The N primary knock-on atom (PKA) in Si<sub>3</sub>N<sub>4</sub> (β-Si<sub>3</sub>N<sub>4</sub>, 182-atom supercell, T = 0 K, single 20.6 eV recoil event, site not on a 3-fold axis, coordinated by 3 Si, initial velocity along [0.1 -0.05 -0.05 1], 38° from the vector to a bonded atom, Si lying 1.4 Å along and 1.1 Å off the recoil line) was studied in r2SCAN molecular dynamics, where its number of surviving N vacancies equals 1, its number of surviving Si vacancies equals 0.00, its final count of defect atoms (interstitials + shifted atoms + antisites) equals 2, its number of same-species replacements equals 0.00 and its final PKA displacement equals 3.7 Å.